calcite-type CoCO3 by r2SCAN+U → spacing between the uppermost valence band and the next one of like spin 0.22 eV
Ca2RuO4 (space group Pbca) by r2SCAN → spacing between the uppermost valence band and the next one of like spin 0.00 eV
MnSc2TeO8 (space group Cmmm) by r2SCAN+U → spacing between the uppermost valence band and the next one of like spin 0.24 eV
Gd3NbO7 (space group Pc) by r2SCAN → spacing between the uppermost valence band and the next one of like spin 0.07 eV
Ca2EuRuO6 (space group Pc) by r2SCAN → spacing between the uppermost valence band and the next one of like spin 0.00 eV
antifluorite K2ReCl6 (space group Fm-3m) by r2SCAN+rVV10 → spacing between the uppermost valence band and the next one of like spin 0.21 eV
C5H3N2S2 (space group P2_1) by r2SCAN+rVV10 → spacing between the uppermost valence band and the next one of like spin 0.00 eV
Li2Fe4O3F8 (space group P-1) by r2SCAN+U → spacing between the uppermost valence band and the next one of like spin 0.12 eV